First-principles data

When tetragonal Cu2GaAlSe4 (I-4) (applied [110]–[001] shear of +3.6%) is calculated with r2SCAN (remark: without LO-TO splitting), the highest zone-center phonon frequency is 354 cm⁻¹.
When cubic YScRhNi (F-43m) is calculated with SevenNet-l3i5 (machine-learned potential) (remark: without LO-TO splitting), the highest zone-center phonon frequency is 212 cm⁻¹.